Simulation summary

trigonal Tl$_3$V$_5$O$_{14}$ (space group P31m); at 0 K, r2SCAN; maximum clamped Pockels coefficient r^S 11.61 pm/V; maximum clamped EO figure of merit n³r/ε$_r$ (ε$_r$ in the field direction) 5.86 pm/V; clamped n³r along the optimal direction 120.8 pm/V
HoPd2Ge (space group Pnma); a learned potential, quasi-harmonic to first order, on a structure that the potential relaxed and DFT didn't; direction-averaged linear CTE at 300 K (MLIP) 12.1 ppm/K; mean Grüneisen constant at 300 K using a machine-learned force field 2.12; constant-volume temperature derivative of pressure at 300 K from a machine-learned force field 4.74 MPa/K; α$_a$(300 K) from a machine-learned interatomic potential 19.8 ppm/K; MLIP-predicted axial thermal expansion coefficient α$_b$ at 300 K 6.9 ppm/K; linear thermal expansion coefficient α$_c$ at 300 K calculated with a machine learning interatomic potential 9.5 ppm/K
tetragonal YBeBO$_4$ (space group I-4); r2SCAN; calculated VBM–CBM gap 6.37 eV
ZnGa2SiN4 (space group Pmn21); r2SCAN; crystallographic density D$_x$ 5.55 g/cm^3; energy above the convex hull of competing phases 1 meV/atom; atomisation energy per atom 4.68 eV atom⁻¹